According to DFT-HSE06, aluminum-site magnesium (Mg_Al) in θ-Al2O3 (C2/m) (charge +1, spin 1, on the Al site with 6 O at a mean 1.93 Å, about Cs symmetry, nucleus: Al with 4 O at 1.73 to 1.83 Å, 1.83 Å from the atom with the most spin, mean of 2 alike) (remark: the isotropic part lacks core polarization) has a smallest-magnitude principal value of the ²⁷Al hyperfine tensor of -9.98 MHz, a ²⁷Al principal hyperfine constant Aii (middle in magnitude) of -11.6 MHz and a ²⁷Al principal hyperfine constant Aii (largest in magnitude) of -12.1 MHz. According to DFT-HSE06, the vacancy-hafnium pair (V_Al–Hf_Al) in wurtzite AlN (charge -1, spin 1/2, about C1 symmetry, nucleus: Al with 4 N at 1.87 to 1.89 Å, 1.87 Å from the atom with the most spin) (remark: the isotropic part lacks core polarization) has a smallest-magnitude principal value of the ²⁷Al hyperfine tensor of -27.0 MHz, a ²⁷Al principal hyperfine constant Aii (middle in magnitude) of -30.6 MHz and a ²⁷Al principal hyperfine constant Aii (largest in magnitude) of -31.3 MHz. At the DFT-HSE06 level, Al on B's site next to B on N's site in h-BN (P63/mmc) (at the measured lattice, charge +1, spin 1/2, about Cs symmetry, nucleus: Al with 3 N at 1.77 to 1.99 Å, part of the defect, 2.19 Å from the atom with the most spin) (remark: the isotropic part lacks core polarization) shows a smallest-magnitude principal value of the ²⁷Al hyperfine tensor of 143 MHz, a ²⁷Al principal hyperfine constant Aii (middle in magnitude) of 144 MHz and a ²⁷Al principal hyperfine constant Aii (largest in magnitude) of 194 MHz. At the DFT-HSE06 level, the gallium-aluminum pair (Ga_Ge–Al_Ge) in rutile GeO2 (P42/mnm) (charge 0, spin 1, about Cs symmetry, nucleus: Al with 6 O at 1.84 to 2.00 Å, part of the defect, 2.0 Å from the atom with the most spin) (remark: the isotropic part lacks core polarization) shows a smallest-magnitude principal value of the ²⁷Al hyperfine tensor of -6.34 MHz, a ²⁷Al principal hyperfine constant Aii (middle in magnitude) of -7.67 MHz and a ²⁷Al principal hyperfine constant Aii (largest in magnitude) of -8.11 MHz. According to DFT-HSE06, Al on Y's site in cubic Y2O3 (Ia-3) (charge +1, spin 1/2, on the Y site with 6 O at a mean 2.28 Å, about C1 symmetry, nucleus: Al with 4 O at 1.82 to 1.88 Å, part of the defect, 2.89 Å from the atom with the most spin) (remark: the isotropic part lacks core polarization) has a smallest-magnitude principal value of the ²⁷Al hyperfine tensor of -4.06 MHz, a ²⁷Al principal hyperfine constant Aii (middle in magnitude) of -5.07 MHz and a ²⁷Al principal hyperfine constant Aii (largest in magnitude) of -5.37 MHz.